{"formula": "IrCo3GeSi3", "sg": "R3", "case": "+3% uniaxial strain along [11-20]", "xc": "SevenNet-0 (machine-learned potential)", "volume [Å³/atom]": 12.1}